DFT results

1. Ca2Ga2SiO6(OH)2 (I-42m, #121): r2SCAN meta-GGA field gradient Vzz (Si) -0.22 ×10²¹ V/m², field gradient's asymmetry (Si) 0.00
2. Ag3OF (C2/m, #12): r2SCAN meta-GGA elastic constant (C11) 90.2 GPa, elastic constant (C12) 68.1 GPa, elastic constant (C13) 72.7 GPa, elastic constant (C22) 109 GPa, elastic constant (C23) 71.0 GPa, elastic constant (C33) 81.9 GPa
3. C14H12N2O4 (P-1, #2): r2SCAN with spin–orbit coupling valence spin splitting 0.00 meV, valence spin splitting coefficient α 0.00 eV Å, conduction spin splitting 0.00 meV, conduction spin splitting coefficient α 0.00 eV Å
4. Ca4Cu5Sn3 (Cm, #8): r2SCAN meta-GGA states at the Fermi level 0.30 per eV per atom
5. ordered Ba0.5Sr0.5Ni (Amm2, #38): r2SCAN meta-GGA electrons per atom (filled shells, Ba 5p) 6.0, band centre from the Fermi level (filled shells, Ba 5p) -13.93 eV, electrons per atom (filled shells, Ni 3d) 9.1, band centre from the Fermi level (filled shells, Ni 3d) -1.57 eV
6. Y5AgAl2 (I4/mcm, #140): r2SCAN meta-GGA permittivity at 633 nm (ε1) -8.2, permittivity at 633 nm (ε2) 9.9
7. PtAu2F6 (P2_1/c, #14): r2SCAN+rVV10 formation energy -1.11 eV per atom
8. Sr3Ir2Ge2 (Pbcm, #57), 193Ir nuclear gamma resonance (NGR) spectrum: r2SCAN meta-GGA isomer shift against Ir metal (Ir) 0.55 mm/s
9. BaLa2F8 (C2/m): r2SCAN with spin–orbit coupling valence spin splitting 0.00 meV, valence spin splitting coefficient α 0.00 eV Å, conduction spin splitting 0.00 meV, conduction spin splitting coefficient α 0.00 eV Å
10. AgIn2Al (R3m, #160): r2SCAN meta-GGA states at the Fermi level 0.32 per eV per atom
11. Ni2Sc2O7 (Fd-3m, #227): r2SCAN+U mean Bader charge (Ni) 1.58 e, mean Bader charge (Sc) 2.13 e, mean Bader charge (O) -1.06 e
12. C12H14N2O2S (P2_1, #4): HSE06 hybrid DFT calculated least direct gap 4.77 eV, calculated band gap with spin-orbit coupling 4.69 eV
13. CeTcAsN (P4/nmm, #129): r2SCAN meta-GGA site moments (Ce) -0.04 μB, site moments (Tc) 0.79 μB, site moments (As) -0.04 μB
14. CaEu3Nb2O9 (P-3m1, #164): r2SCAN meta-GGA volume 14.2 Å³ per atom
15. FeO(SO4) (C2/c, #15): r2SCAN+U energy above hull 159 meV/atom, density 3.42 g/cm³
16. barium chlorate (Fdd2, #43): HSE06 hybrid DFT calculated least direct gap 7.24 eV, calculated band gap with spin-orbit coupling 7.12 eV
17. SrMn(SeO4)2 (R-3): r2SCAN+U Curie temperature 1.7 K, mean field temperature 2.6 K, Curie Weiss temperature 2.6 K, magnon bandwidth 0.40 meV, spin wave stiffness 0.93 meV Å², exchange stiffness 0.01 pJ/m
18. Sr5P3F (P6_3/mcm, #193): r2SCAN+rVV10 shifted to the HSE06 gap calculated onset above band gap 0.16 eV, onset of direct absorption at 10 per μm 2.70 eV, direct absorption at 589 nm 2.4 per μm, efficiency of an ideal solar cell 0.5 μm thick by direct absorption 26.0 %
19. Sc4NiPt5 (C2/m, #12): r2SCAN meta-GGA colour CIELAB (L*) 77, colour CIELAB (a*) 0.00, colour CIELAB (b*) 1, colour CIELAB (C*) 1
20. Hf3Ir2PdAl3 (P-62m, #189): r2SCAN meta-GGA states at the Fermi level per eV per atom of its element (Hf 5d) 0.52, states at the Fermi level per eV per atom of its element (Ir 5d) 0.56, states at the Fermi level per eV per atom of its element (Pd 4d) 0.13, states at the Fermi level per eV per atom of its element (Al 3p) 0.37
21. Ca4Pd7Au6 (Im-3m, #229): r2SCAN meta-GGA colour CIELAB (L*) 74, colour CIELAB (a*) 2, colour CIELAB (b*) -3, colour CIELAB (C*) 3
22. LaYBi (I4/mmm, #139): r2SCAN+rVV10 mean Bader charge (La) 0.43 e, mean Bader charge (Y) 1.48 e, mean Bader charge (Bi) -1.91 e
23. Mg6RhCu2 (P-3m1, #164): r2SCAN meta-GGA absorption of a small sphere in water (400 to 700 nm) 16 μm²/μm³, absorption of a small sphere in water (700 to 1350 nm) 4.2 μm²/μm³
24. Ce4Si3S12 (R3c, #161): r2SCAN meta-GGA field gradient Vzz (Si) 2.02 ×10²¹ V/m², field gradient's asymmetry (Si) 0.70